Calculated properties

| Compound | Space group | Case | Theory | Result |
|---|---|---|---|---|
| chalcopyrite TlAgSe2 | - | -2.25% (100) biaxial strain | BEEF-vdW | energy difference ΔE with respect to the unstrained lattice 2.926 meV/atom; average of the two in-plane principal stresses (tension taken as positive) -0.658 GPa |
| quartz-type germanium dioxide | - | uniaxial [1-100] strain of +1.6%, laterally clamped | rigid-ion Morse (force field) | energy difference ΔE with respect to the unstrained lattice 0.688 meV/atom; uniaxial tensile stress (negative in compression) 0.863 GPa |
| GaInSTe | No. 164 | -0.5% (0001) biaxial strain | PBEsol+D3 | energy difference ΔE with respect to the unstrained lattice 0.457 meV/atom; average of the two in-plane principal stresses (tension taken as positive) -0.423 GPa |
| rhombohedral potassium niobate | - | -0.75% uniaxial deformation along [1-100] | PET-OMat-S (machine-learned potential) | energy difference ΔE with respect to the unstrained lattice -0.158 meV/atom; uniaxial tensile stress (negative in compression) -0.291 GPa |